Computed values

Calculations on Mn₄FeGe [C2/m, No. 12] with r2SCAN meta-GGA yield a ΔH_f of -0.08 eV atom⁻¹.